Computed values

According to HSE06 hybrid DFT, Mn on Zr's site in monoclinic ZrO2 [P21/c] (charge 0, spin 3/2, about C1 symmetry, nucleus: Zr with 7 O at 2.04 to 2.26 Å, 3.12 Å from the atom with the most spin) (remark: hardly checked against measurements for such a metal; the isotropic part is numerically unsure by about 3 MHz; the isotropic part lacks core polarization) has an isotropic ⁹¹Zr hyperfine coupling a of -5.66 MHz.